1. tetragonal NaLiBe3O4 (I4/m): r2SCAN ε_elec from r2SCAN 2.75
2. tetragonal Cs3KAu4 (P4/mmm): r2SCAN+rVV10 magnetization M 0.00 Bohr magnetons per atom
3. rhombohedral ZnZr(BO3)2 (R-3): HSE06 volume 10.0 A^3/atom
4. Ti9Ru15Ge8 (F-43m): r2SCAN ρ_calc 9.45 g cm⁻³, energy relative to the most stable decomposition products 43 meV per atom, atomization energy per atom 5.96 eV per atom, D(EF) 0.21 per eV per atom
5. triclinic VP2O7 (P-1), (001)-oriented surface, on: cation: r2SCAN energy of adsorption of H2O at a metal or metalloid ion site -1.53 eV, energy of adsorption of NH3 at a metal or metalloid ion site -1.80 eV, H2O adsorption energy minus NH3 adsorption energy on a metal/metalloid cation 0.27 eV
6. monoclinic vanadium(II) phosphate (P2_1/c): HSE06 calculated E_gap 3.31 eV
7. Sc4SiS2 (Cmcm): r2SCAN magnetization M 0.00 Bohr magnetons per atom
8. tetragonal Li4CuGa2SbS8 (P-42m): r2SCAN+rVV10 enthalpy of formation -0.95 eV per atom
9. orthorhombic Rb2LiCuMg2Te4 (C222): r2SCAN+rVV10 ρ_calc 4.37 g cm⁻³, atomization energy per atom 3.15 eV per atom
10. CuHgBeAlTe4 (I-4), interstitial H: r2SCAN, against HSE06's band edges depth of the donor charge transition level from the CBM 1.35 eV, acceptor ionization energy 0.40 eV, deepest defect energy level (above the VBM or below the CBM, whichever is closer) 0.40 eV, H⁺ interstitial formation energy at the valence band edge 1.38 eV
11. orthorhombic PmNiSi2 (Cmcm): r2SCAN average energy of a set of vacancies 1.90 eV
12. ilmenite-type TiSnO3: G0W0 with the Wannier-Mott model (from r2SCAN) (remark: with the binding by the Wannier-Mott model) lowest direct exciton energy (G0W0+BSE) 2.79 eV